First-principles data

When SiH2I2 adsorbed on Si-terminated Mo3Si(110) precovered with 14.8 F per nm² (surface cell area 1.35 nm²) is calculated with rev-vdW-DF2 (remark: the surface itself rearranges; the layer rearranges into a lower form than its reference; an adsorbed state may be short-lived; it may split as it lands; may include a further rebuilding of the surface), the length of the longest I-Si bond within the adsorbed species is 2.46 Å and the intramolecular Si–H bond length of the adsorbed species is 1.48 Å.